Calculated properties

Calculations on an O atom (neighbours Ga at 1.80 Å (which has 4 O), Ga at 1.83 Å (4 O), Ga at 2.00 Å (5 O)) in non-crystalline In-Ga oxide of metal composition In:Ga = 1:5 (quenched sample no. 7, free of defects, convolved with a 1 eV broadening function, energies calibrated on the observed peak of ZnO) with r2SCAN with half a core hole (remark: not checked against measurements; a learned potential made the glass) yield a peak cross-section of the O K-edge absorption (1st of 2 peaks) of 0.96 Mb and a peak cross-section of the O K-edge absorption (2nd of 2 peaks) of 1.16 Mb.

Calculations on the recoil ejection of Hf from the surface of fluorinated monoclinic HfO2(001), with 7.6 bridging F per nm² (kick 25° from the outward normal at a random open azimuth to the Hf atom, which has 4 Hf-O and 2 Hf-F bonds to the surface and lies 1.13 Å below the highest atom, 1.06 nm² cell at 0 K, one trajectory after a recoil of 30.67 eV, the departing fragment being the kicked atoms with any ligands that hung on them, less any that have broken away) with r2SCAN molecular dynamics (remark: may be off, as the trajectory didn't conserve energy well) yield a force pulling the departing fragment back (at 10.81 fs) of 4.45 eV/Å, a force pulling the departing fragment back (at 20.74 fs) of 4.75 eV/Å, a force pulling the departing fragment back (at 31.24 fs) of 7.10 eV/Å, a force pulling the departing fragment back (at 42.74 fs) of 7.98 eV/Å, a force pulling the departing fragment back (at 57.71 fs) of 7.61 eV/Å and a force pulling the departing fragment back (at 72.68 fs) of 7.61 eV/Å.

With HSE06 (partly with r2SCAN force constants) + T-matrix and Boltzmann transport, we obtain for Sb replacing Zn (SbZn) in ZnInGaO$_{4}$ in R3m (ordered approximant, net defect charge +3 e, 1×10²⁶ defects/m³, e-ph scattering omitted) (remark: the same calculation in r2SCAN missed its lab check on dopants that give free carriers; the real, disordered material conducts heat much less well) a mean phonon-defect scattering rate from the mass change alone (1.5 THz) of 0.52 ns⁻¹.

With r2SCAN with HSE06 band edges, we obtain for Ca replacing Ta (CaTa) in ferroelectric LiTaO$_{3}$ (atoms exchanged with reservoirs of the pure elements) (remark: not checked against measurements) a formation energy with Fermi level in mid gap of 4.75 eV and a most stable charge with Fermi level in mid gap of -3 e.

Calculations on diffusion of the pair of substitutional Sn and a vacancy on Si sites along the coincidence interface of tetragonal MoSi2(110) with Ti-terminated TiN(111) (matched at 4:9 surface cells, rotated by 0.1°, TiN strained by 0.9% and 0.6%) with RPBE (remark: the same calculation in r2SCAN missed its lab check; an idealized interface; may be too low, as the bulk's cell is small) yield a migration barrier in the easiest direction minus the bulk's, plus the segregation energy of 0.06 eV.

With ωB97M-V//ωB97X-D3(BJ), we obtain for gaseous W(CO)4(PMe3)⁺ (cation of: tetracarbonyl(trimethylphosphine)tungsten) a ground-state spin multiplicity of 2.

Calculations on the band of the Si-O stretch of OH bonded to Hf and Si (one mode per cell) at the reacting site after the step O-H* + Hf(OMe)4 → O-Hf(OMe)3* + MeOH on α-cristobalite SiO2(101) with 4.9 single silanols per nm² (1.6 nm² cell) with PBEsol (remark: not checked against measurements; the product may have lower forms) yield an infrared intensity (per cell, field normal to the surface) of 38 km/mol.

With transition-state theory with Eckart tunneling on ωB97M-V//ωB97X-D3(BJ), we obtain for the gas-phase protolysis Ta((CH3)3CN)(N(CH3)2)3 + (CH3)2NNH2 → Ta(CH3N(CH3)NH)((CH3)3CN)(N(CH3)2)2 + HN(CH3)2 (remark: this method missed its lab check on rates) a log10 of the reaction probability per collision (100 °C, high-pressure limit) of -9.4, a log10 of the reaction probability per collision (200 °C, high-pressure limit) of -9.0, a log10 of the reaction probability per collision (300 °C, high-pressure limit) of -8.7 and a log10 of the reaction probability per collision (400 °C, high-pressure limit) of -8.5.

Calculations on the gas-phase reaction of ZrCl$_{4}$ with CH$_{3}$C(O)OH to form Zr(CH$_{3}$C(O)O)Cl$_{3}$ by proton transfer and HCl elimination with transition-state theory with Eckart tunneling on ωB97M-V//ωB97X-D3(BJ) (remark: this method missed its lab check on rates) yield a log10 of the reaction probability per collision (100 °C, high-pressure limit) of -5.0, a log10 of the reaction probability per collision (200 °C, high-pressure limit) of -5.0, a log10 of the reaction probability per collision (300 °C, high-pressure limit) of -5.0 and a log10 of the reaction probability per collision (400 °C, high-pressure limit) of -5.0.

With ωB97M-V/SMD//B3LYP-D4, we obtain for the aqueous SiF$_{3}$-OSi(OH)$_{3}$ + HF$_{2}$⁻ reaction (Si–O cleavage, SiO$_{2}$ cluster model) (with 6 extra explicit water molecules and 1 M etchant, via an associative route) (remark: this method missed its lab check) a Gibbs energy of the fourth transition state relative to the separated reactants (Si-O breaks, 25 °C) of -25.7 kJ/mol and a Gibbs energy of the product complex relative to the separated reactants (25 °C) of -51.4 kJ/mol.

With r2SCAN, we obtain for the recoil ejection of GeO from the surface of bare p(2×2) buckled-dimer (100) surface of germanium modified by adding 6.3 oxygen atoms per square nanometer (kick along the outward normal to the group GeO as a whole with ligands that it shared with its neighbours, which has 1 Ge-O and 1 O-Ge bonds to the surface and whose Ge is outermost, 1.28 nm² cell at 0 K) a length of its Ge-O bond to the surface (before the kick) of 1.80 Å, a length of its O-Ge bond to the surface (before the kick) of 1.78 Å, a Ge-O bond length within the group (before the kick) of 1.81 Å, a total Bader charge of the group (before the kick) of 0.03 e and a mean Bader charge of the O bonded to it (before the kick) of -1.19 e.

Calculations on the reaction Cu(hfac)(vtms)* → Cu(hfac)* + vtms* on Al-terminated θ-CuAl2(001) precovered with 21.9 Cu per nm² (1.83 nm² cell, hfac: hexafluoroacetylacetonate, vtms: vinyltrimethylsilane, SiC5H12) with optB88-vdW//rev-vdW-DF2 (remark: the same calculation in rev-vdW-DF2 missed its lab check on clean surfaces' barriers; the surface itself rearranges; counts from the reactant's rearranged layer; the layer is metastable) yield an energy of the transition state relative to the gas-phase reactant of -2.13 eV.

Calculations on the etch step (*Si)2(*SiI)SiI + Br(g) → (*Si)2SiIBr + *SiI• (Br• breaking the Si-Si dimer bond) on Si(100)-(2×1), with one I on each dimer atom (1.18 nm² cell) with rev-vdW-DF2//r2SCAN+rVV10 (remark: not checked against measurements; includes the strain of a crowded layer; without the halogen atom's spin-orbit coupling) yield an adsorption energy before reaction (negative if bound) of -0.85 eV.

With LDA, we obtain for a bilayer of H-MoSeTe (Se-Mo-Te from the bottom) on H-MoSeTe (Te-Mo-Se from the bottom) sliding from AbA BaB to AbA CbC stacking (stacking sequence read from the bottom up, capital letters denote anions) (remark: not checked against measurements; the LDA lacks long-range dispersion) an interlayer binding energy (in AbA BaB stacking) of 14.13 meV/Å².

Calculations on a Si atom (in Cl3Si; bonded to 3 Cl, and to Ga of the surface) of the adsorbed product of the step Si2Cl6 → SiCl3* + SiCl3* (SiCl3 = trichlorosilyl) on bare GaAs(110) (coverage 0.74 per nm²) with HSE06 ΔSCF on r2SCAN+rVV10 geometries (remark: its lab check passed, but had no case like this; the product may have lower forms) yield a core-level Si 2p3/2 binding energy (from the vacuum level of the adsorbate-free surface, calibrated to one measured line) of 106.99 eV.

Calculations on Os replacing Ge (OsGe) in rutile GeO$_{2}$ in P4$_{2}$/mnm (charge 0, spin 1, about D2h symmetry, nucleus: Ge with 6 O at 1.86 to 1.91 Å, 3.46 Å from the atom with the most spin, mean of 4 alike) with PBEsol on HSE06 geometries yield a quadrupole coupling eQVzz/h of ⁷³Ge of 16.0 MHz and a net spin on the atom (in its Voronoi cell) of 0.005 electrons.

With LAK on r2SCAN geometries, we obtain for a Ga atom (bonded to 4 O; 3.92 Å from the defect) at an O vacancy (charge 0; the missing O was bonded to 1 In, 1 Ga and 2 Zn; nearest metals In at 1.5 Å, Zn at 1.8 Å, Ga at 2.0 Å, Zn at 2.5 Å and Ga at 3.6 Å) in amorphous In-Ga-Zn-O (In:Ga:Zn = 1:3:2) (remark: such values missed their lab check; a learned potential made the glass) a quadrupole coupling C_Q of ⁷¹Ga of 18.6 MHz.

Calculations on an ordered monolayer of the sulfonic acid C4H10O3S (R-SO3H → RSO3* + H*, R = butyl, H* on a surface anion) on adsorbate-free hexagonal-phase La$_{2}$O$_{3}$(0001) (areal density 3.74 nm⁻², 2-molecule supercell) with r2SCAN+rVV10 on rev-vdW-DF2 geometries (remark: not checked against measurements; includes a rearrangement of the surface) yield a reaction energy per molecule (from the uncoated surface and the gas, negative if favourable) of -3.13 eV.

Calculations on Sc,Mo co-doped antipolar orthorhombic Pbca ZrO$_{2}$ with 12.5% Sc and 6.25% Mo on the cation sites (fully relaxed, single Zr$_{26}$Sc$_{4}$Mo$_{2}$O$_{64}$ SQS) with r2SCAN+rVV10 yield a volume per cation site of 33.30 Å³.

Calculations on a Si atom (bonded to 3 C at 1.85 to 1.92 Å; 1.9 Å from the defect's centre; 5.6 Å into the 4H-SiC from the interface) at a C vacancy (charge 0; 5.6 Å into the 4H-SiC from the interface) in a stack of heterostructure of SiO$_{2}$ on 4H-SiC with (1-100) substrate orientation with r2SCAN ΔSCF on HSE06 geometries (remark: atoms' shifts narrowly missed their lab check; one small model of the interface; the frozen core made Si's shifts 12% too large in test molecules) yield a core-level Si 2p binding-energy shift (relative to the mean line inside the 4H-SiC without the defect) of -0.60 eV.

Calculations on the reaction N2O* → NO* + N* on Ru(0001) precovered with 1.3 cod per nm² (1.59 nm² cell, cod: 1,5-cyclooctadiene) with RPBE//rev-vdW-DF2 (remark: the clean surface's value is doubtful; the clean surface's cell may differ in width) yield an energy of the transition state less that on the clean surface, both relative to the gas of 0.08 eV.

With r2SCAN, we obtain for an O atom (bonded to 4 In at 2.09 to 2.36 Å) in amorphous In-Ga-Zn oxide (In:Ga:Zn = 3:2:1) (defect-free, quenched sample 5) (remark: such values missed their lab check; a learned potential made the glass) a quadrupole coupling C_Q of ¹⁷O of 1.31 MHz and a field-gradient asymmetry η of 0.57.

Calculations on the reaction Al(iPr-amd)Cl2* → Al(iPr-amd)Cl* + Cl* on Al-terminated NiAl(100) (iPr-amd: N,N'-diisopropylacetamidinate) with harmonic transition-state theory on optB88-vdW//rev-vdW-DF2 (remark: the same calculation in rev-vdW-DF2 missed its lab check on barriers) yield a log10 of the forward rate constant in s⁻¹ (200 °C) of 9.3, a log10 of the forward rate constant in s⁻¹ (300 °C) of 10.0, a log10 of the forward rate constant in s⁻¹ (400 °C) of 10.5, a log10 of the backward rate constant in s⁻¹ (300 °C, per site at unit coverages) of 5.9 and a log10 of the reaction probability per collision from the gas (300 °C) of 0.0.

With harmonic transition-state theory on RPBE//rev-vdW-DF2, we obtain for SiH$_{2}$I$_{2}$* → SiHI$_{2}$* + H* on Cl-precovered Co/Si-terminated CoSi(100) (8.5 Cl/nm²) (lateral cell area: 1.17 nm²) (remark: the surface itself rearranges; it may split as it lands; the layer rearranges into a higher form than its reference, and a lower one may exist; the reactant is unbound in this method, so this means little) a log10 of the forward rate constant in s⁻¹ (200 °C) of -20.7, a log10 of the forward rate constant in s⁻¹ (300 °C) of -14.9 and a log10 of the forward rate constant in s⁻¹ (400 °C) of -10.9.